cubic Zn₄TiSiO₈ (space group F4̄3m, No. 216) by PBEsol => hole mass (harmonic mean over directions) 1.200 m_e, shear modulus (Hill average) 60.14 GPa, Young's modulus (Hill average) 163.0 GPa, elastic constant C11 246.8 GPa, elastic constant C12 158.3 GPa, elastic constant C44 73.90 GPa